DFT results

At the r²SCAN level, a Ga atom (bonded to 4 O; 3.22 Å from the defect) at an O vacancy (charge +2; the missing O was bonded to 2 In and 1 Ga; nearest metals In at 2.6 Å, In at 2.6 Å, Zn at 2.8 Å, In at 2.9 Å and Ga at 3.1 Å) in InGaZnO₄ quenched into the amorphous state at 270 K ps⁻¹ (remark: not checked against measurements; a learned potential made the glass; without the cell's charged background, about 0.2 eV higher per unit of positive charge; with the core hole its sign may differ) shows an initial-state Ga 1s binding-energy shift (relative to its element's mean in the defect-free film) of -0.04 eV and an initial-state Ga 1s binding-energy shift (relative to the same atom without the defect) of -0.15 eV. At the r²SCAN level, a Ga atom (bonded to 5 O; 3.41 Å from the defect) at interstitial H (charge -1; as a hydroxyl; nearest metals Zn at 2.7 Å, Ga at 2.7 Å, Zn at 2.7 Å, In at 2.8 Å and In at 3.0 Å) in amorphous In-Ga-Zn oxide (In:Ga:Zn = 4:2:3) (remark: not checked against measurements; a learned potential made the glass; metals trap two of the electrons, and in HSE06 such forms are almost never as stable as charge +1; includes a lasting rearrangement of the glass; without the cell's charged background, about 0.2 eV higher per unit of positive charge; with the core hole its sign may differ) shows an initial-state Ga 1s binding-energy shift (relative to its element's mean in the defect-free film) of 0.27 eV and an initial-state Ga 1s binding-energy shift (relative to the same atom without the defect) of 0.00 eV. According to r²SCAN, a Ga atom (bonded to 5 O; 3.93 Å from the defect) at interstitial H (charge +1; as a hydroxyl; nearest metals Ga at 2.5 Å, Ga at 2.6 Å, In at 2.7 Å, Ga at 2.7 Å and In at 2.9 Å) in indium gallium oxide (amorphous, 1 In per 2 Ga) (remark: not checked against measurements; a learned potential made the glass; includes a lasting rearrangement of the glass; without the cell's charged background, about 0.2 eV higher per unit of positive charge; with the core hole its sign may differ) has an initial-state Ga 1s binding-energy shift (relative to its element's mean in the defect-free film) of 0.21 eV and an initial-state Ga 1s binding-energy shift (relative to the same atom without the defect) of 0.16 eV. At the r²SCAN level, a Ga atom (bonded to 4 O; 3.62 Å from the defect) at interstitial H (charge -1; as a hydroxyl; nearest metals In at 2.4 Å, In at 2.5 Å, In at 2.6 Å, Ga at 2.9 Å and In at 2.9 Å) in indium gallium oxide (amorphous, 3 In per 1 Ga) (remark: not checked against measurements; a learned potential made the glass; it may ionize in a larger cell; metals trap two of the electrons, and in HSE06 such forms are almost never as stable as charge +1; without the cell's charged background, about 0.2 eV higher per unit of positive charge; with the core hole its sign may differ) shows an initial-state Ga 1s binding-energy shift (relative to its element's mean in the defect-free film) of 0.10 eV and an initial-state Ga 1s binding-energy shift (relative to the same atom without the defect) of 0.04 eV. According to r²SCAN, a Ga atom (bonded to 4 O; 3.35 Å from the defect) at an O vacancy holding one H (charge +1; as H on metal; the missing O was bonded to 2 Ga and 1 Zn; nearest metals Ga at 1.9 Å, Zn at 1.9 Å, Ga at 2.4 Å, Ga at 2.4 Å and Ga at 3.4 Å) in In-Ga-Zn oxide (amorphous, 2:1:1 metal atomic ratio) (remark: not checked against measurements; a learned potential made the glass; without the cell's charged background, about 0.2 eV higher per unit of positive charge; with the core hole its sign may differ) has an initial-state Ga 1s binding-energy shift (relative to its element's mean in the defect-free film) of -0.04 eV and an initial-state Ga 1s binding-energy shift (relative to the same atom without the defect) of 0.10 eV. At the r²SCAN level, a Ga atom (bonded to 4 O; 3.19 Å from the defect) at interstitial H (charge -1; as H on metal; nearest metals Ga at 1.6 Å, Ga at 2.1 Å, Zn at 2.9 Å, Ga at 3.2 Å and Ga at 3.2 Å) in In-Ga-Zn oxide (amorphous, 2:1:2 metal atomic ratio) (remark: not checked against measurements; a learned potential made the glass; usually not the lowest form at this charge; without the cell's charged background, about 0.2 eV higher per unit of positive charge; with the core hole its sign may differ) shows an initial-state Ga 1s binding-energy shift (relative to its element's mean in the defect-free film) of -0.05 eV and an initial-state Ga 1s binding-energy shift (relative to the same atom without the defect) of -0.02 eV. According to r²SCAN, a Ga atom (neighbours O at 1.85, 1.86, 1.87 and 1.90 Å; nearest metal Zn at 2.85 Å; 2.44 Å from the defect) at interstitial H (charge +1; as a hydroxyl; nearest metals Ga at 2.4 Å, Zn at 2.6 Å, Zn at 2.8 Å, Ga at 2.8 Å and In at 3.0 Å) in In-Ga-Zn oxide (amorphous, 1:1:2 metal atomic ratio) (remark: not checked against measurements; a learned potential made the glass; without the cell's charged background, about 0.2 eV higher per unit of positive charge; with the core hole its sign may differ) has an initial-state Ga 1s binding-energy shift (relative to its element's mean in the defect-free film) of 0.24 eV and an initial-state Ga 1s binding-energy shift (relative to the same atom without the defect) of 0.42 eV. At the r²SCAN level, a Ga atom (bonded to 4 O; 2.69 Å from the defect) at an O vacancy holding two H (charge +2; as one H on metal and a hydroxyl; the missing O was bonded to 3 Ga; nearest metals Ga at 1.6 Å, Ga at 2.0 Å, Ga at 2.7 Å, Ga at 3.4 Å and Ga at 3.4 Å) in gallium zinc oxide (amorphous, 2 Ga per 1 Zn) (remark: not checked against measurements; a learned potential made the glass; includes a lasting rearrangement of the glass; without the cell's charged background, about 0.2 eV higher per unit of positive charge; with the core hole its sign may differ) shows an initial-state Ga 1s binding-energy shift (relative to its element's mean in the defect-free film) of 0.38 eV and an initial-state Ga 1s binding-energy shift (relative to the same atom without the defect) of -0.27 eV. According to r²SCAN, a Ga atom (bonded to 4 O; 3.89 Å from the defect) at an O vacancy (charge +2; the missing O was bonded to 3 Ga; nearest metals Ga at 2.3 Å, Ga at 2.4 Å, Ga at 2.7 Å, Ga at 3.0 Å and Ga at 3.3 Å) in amorphous form of Ga₂O₃ (remark: not checked against measurements; a learned potential made the glass; without the cell's charged background, about 0.2 eV higher per unit of positive charge; with the core hole its sign may differ) has an initial-state Ga 1s binding-energy shift (relative to its element's mean in the defect-free film) of 0.30 eV and an initial-state Ga 1s binding-energy shift (relative to the same atom without the defect) of -0.04 eV. At the r²SCAN level, a Ga atom (bonded to 4 O; 3.36 Å from the defect) at an O vacancy holding one H (charge +1; as H on metal; the missing O was bonded to 2 In and 2 Ga; nearest metals In at 2.0 Å, Ga at 2.3 Å, In at 2.3 Å, Ga at 2.4 Å and In at 2.9 Å) in In-Ga-Zn oxide (amorphous, 3:2:1 metal atomic ratio) (remark: not checked against measurements; a learned potential made the glass; without the cell's charged background, about 0.2 eV higher per unit of positive charge; with the core hole its sign may differ) shows an initial-state Ga 1s binding-energy shift (relative to its element's mean in the defect-free film) of 0.16 eV and an initial-state Ga 1s binding-energy shift (relative to the same atom without the defect) of 0.10 eV. According to r²SCAN, a Ga atom (bonded to 4 O; 3.54 Å from the defect) at interstitial H (charge +1; as a hydroxyl; nearest metals Zn at 2.4 Å, In at 2.5 Å, In at 2.8 Å, In at 3.0 Å and In at 3.1 Å) in In-Ga-Zn oxide (amorphous, 5:1:3 metal atomic ratio) (remark: not checked against measurements; a learned potential made the glass; without the cell's charged background, about 0.2 eV higher per unit of positive charge; with the core hole its sign may differ) has an initial-state Ga 1s binding-energy shift (relative to its element's mean in the defect-free film) of 0.19 eV and an initial-state Ga 1s binding-energy shift (relative to the same atom without the defect) of 0.03 eV. According to r²SCAN, a Ga atom (bonded to 4 O; 3.59 Å from the defect) at an O vacancy holding two H (charge +2; as one H on metal and a hydroxyl; the missing O was bonded to 2 In, 1 Ga and 1 Zn; nearest metals Ga at 1.7 Å, In at 2.2 Å, Zn at 2.6 Å, In at 2.7 Å and Ga at 3.7 Å) in amorphous In-Ga-Zn oxide (In:Ga:Zn = 1:3:2) (remark: not checked against measurements; a learned potential made the glass; without the cell's charged background, about 0.2 eV higher per unit of positive charge; with the core hole its sign may differ) has an initial-state Ga 1s binding-energy shift (relative to its element's mean in the defect-free film) of 0.32 eV and an initial-state Ga 1s binding-energy shift (relative to the same atom without the defect) of 0.15 eV.